DFT results

Formula; Space group; System; Theory; Remark; E_surf [J/m²]
Ir3Ge7-type Mo₃Sb₇; -; (110) face; r2SCAN; -; 0.99
AlCuTe₂; I-42d, tetragonal; (110) face; r2SCAN+rVV10; -; 0.52
PbPdCa; P-62m, hexagonal; (11-21) face; r2SCAN; -; 0.74
Al₃Ba₂Si; Pmm2, orthorhombic; (010) face; r2SCAN; -; 0.85
La3BiS6; R-3; (0001) surface; r2SCAN+rVV10; -; 0.58
SrAu2Al2; P4/nmm; (103) surface; r2SCAN; -; 0.91
2H-GaAgO₂; -; (11-20) face; r2SCAN; -; 1.11
CuAl2-type Cr₂B; -; (332) face, spin-unpolarized; r2SCAN; -; 3.84
VNbGeC; P-3m1, trigonal; (10-12) face; r2SCAN; -; 2.03
PbBaCl₂F₂; P4mm, tetragonal; (110) face; r2SCAN+rVV10; -; 0.54
ZnHgMg₂S₄; I-42m, tetragonal; (102) face; r2SCAN+rVV10; -; 0.64
Al₄GaSb₅; Imm2, orthorhombic; (010) face; r2SCAN+rVV10; -; 0.72
Ti₁₂Zr₆O; R-3m, rhombohedral; (11-20) face; r2SCAN; -; 1.88
Rh₂Y; Fd-3m, cubic; (331) face; r2SCAN; -; 1.89
CdAl4As4Se; R3m; (11-26) surface; r2SCAN; -; 0.86
hexagonal In₂ZnS₄; P-3m1, trigonal; (0001) face; r2SCAN+rVV10; -; 0.13
Mg(IO₃)₂·H₂O; P2₁/c, monoclinic; (102) face; r2SCAN; -; 0.37
Zn₃HgTe₄; Pmn2₁, orthorhombic; (010) face; r2SCAN; -; 0.21
SnAl₂Cl₈; C2/c, monoclinic; (20-1) face; r2SCAN+rVV10; -; 0.17
Sn₄Mn₆TbGe₂; P6/mmm, hexagonal; (0001) face; r2SCAN; -; 0.83
MnC₆H₂O₄N₂·2H₂O; P-1, triclinic; (100) face; r2SCAN; -; 0.14
Cd₅Rb₂As₄; Cmcm, orthorhombic; (111) face; r2SCAN+rVV10; -; 0.56
In₃Co₂Hf₃; P-62m, hexagonal; (21-30) face, spin-unpolarized; PBEsol; -; 1.74
YPd2Ge; Pnma; (111) surface; r2SCAN; -; 1.39
Ni₂Co₃Y; P6/mmm, hexagonal; (10-10) face; r2SCAN; -; 1.96
Cu₂Nd₄O₇; C2/m, monoclinic; (201) face; r2SCAN+U+rVV10; may be polar; 1.44
AgInSiSe4; I-4; (101) surface; r2SCAN+rVV10; -; 0.54
BiAgOTe; P4/nmm, tetragonal; (101) face; r2SCAN; -; 0.37
ThAuSi; P-6m2; (11-22) surface; r2SCAN; -; 1.37
Mn₈Ge; Fmmm, orthorhombic; (011) face; r2SCAN; -; 1.55
RhSbAs; P21/c; (001) surface; r2SCAN+rVV10; -; 1.34
Al₄Y₂Ca₂O₁₁; Cm, monoclinic; (20-1) face; r2SCAN; -; 1.29